Simulation summary

AuGaSeS [C2] by HSE06 hybrid DFT => calculated bandgap 2.48 eV
Ge₂SnN₄ [R3m] by HSEsol => calculated bandgap 2.23 eV
NbMoSe3Te [P3m1], -3% biaxial strain in the (0001) plane, other dimensions held by HSE06+D3(BJ) => calculated bandgap 0.00 eV
Xe [P6₃/mmc], P = 3 GPa by HSE12s => calculated bandgap 7.69 eV [expt.: Xe (solid) at ambient pressure: band gap 9.3 eV (direct)]